Computed values

compound; system; method; product bond length r(Al–O) for the newly formed bond [Å]; product bond length r(C–O) for the newly formed bond [Å]
α-cristobalite SiO2(101) surface with 4.9 single silanol groups/nm²; "reaction O-AlEt2* + N2O → O-AlEt(OEt)* + N2 (oxidant's insertion; following O-H* + AlEt3 → O-AlEt2* + C2H6; the grafted Al is bonded to one O and one OH of the surface), simulation box cross-sectional area: 1.63 nm2"; r2SCAN+rVV10; 1.74; 1.42